Simulation summary

With r²SCAN ΔSCF on r²SCAN+rVV10 geometries, we obtain for a surface Ge atom (bonded to Si and 2 Ge, and to O of the adsorbate; 0.6 Å below the adsorbate-free surface's top heavy atom) beside intact adsorbed O3 on bare Si0.5Ge0.5(100), with buckled dimers (p(2×2)) (coverage 0.82 per nm²) (remark: one random arrangement of the alloy; a 3p hole stands in for the 3d one; at best metastable, as a reacted form is lower) a Ge 3d5/2 BE (vs. E_vac of the adsorbate-free surface, one-point calibration to experiment) of 34.38 eV, a XPS chemical shift of Ge 3d5/2 from the substrate component of 0.46 eV, an initial-state contribution to the Ge 3d5/2 core-level shift relative to the substrate peak of 0.31 eV and a final-state component of the Ge 3d5/2 CLS (referenced to the substrate line) of 0.15 eV.
Calculations on a surface Ge atom (bonded to 3 Ge, and to N of the adsorbate; 0.6 Å below the adsorbate-free surface's top heavy atom; one of 2 alike) beside intact adsorbed HfCp(NMe2)3 on clean Ge(100)-p(2×2) surface with asymmetric dimers (0.78 nm⁻² coverage) with r²SCAN ΔSCF on r²SCAN+rVV10 geometries (remark: its lab check passed, but had no case like this; partly dissociated, with a bond stretched by over 18%; a 3p hole stands in for the 3d one) yield a Ge 3d5/2 BE (vs. E_vac of the adsorbate-free surface, one-point calibration to experiment) of 34.10 eV, a XPS chemical shift of Ge 3d5/2 from the substrate component of 0.30 eV, an initial-state contribution to the Ge 3d5/2 core-level shift relative to the substrate peak of 0.23 eV and a final-state component of the Ge 3d5/2 CLS (referenced to the substrate line) of 0.07 eV.